formula & space group & case & method & ΔM_tot per vacancy [μB] \\
\hline
Cu2CdGeTe2Se2 & C2 & neutral Se vacancy & r²SCAN+rVV10 & 0.00 \\
KOsO4 & I41/a & neutral O vacancy & DFT (r2SCAN) & 0.00 \\
trigonal K2Pt3SnSe6 & P-3m1 & neutral selenium vacancy defect & r²SCAN+rVV10 & 0.00 \\
rocksalt lead telluride & Fm-3m & neutral lead vacancy defect & r²SCAN+rVV10 & 0.00 \\